Calculated properties

Formula & Space group & Case & Functional & Compressive Cauchy stress at a compressive strain of 12% [GPa] & Compressive Cauchy stress at a compressive strain of 14% [GPa] & Compressive Cauchy stress at a compressive strain of 16% [GPa] & Compressive Cauchy stress at a compressive strain of 18% [GPa] & Compressive Cauchy stress at a compressive strain of 20% [GPa] \\
\hline
WC & P-6m2 & WC-type structure, in compression along [2-1-10], other stresses relaxed & PBEsol & 118.4 & 147.1 & 178.3 & 202.5 & 214.7 \\